Calculated properties

GW (G0W0@r²SCAN) run on Ag1 Ba3 Bi1 O6 (R-3c) finished: calculated minimum direct energy gap = 3.35 eV, quasiparticle residue at the top of the valence band = 0.75, quasiparticle renormalization factor Z at the CBM = 0.80, calculated E_g (with SOC) = 3.01 eV, calculated smallest same-k valence-to-conduction gap with SOC = 3.31 eV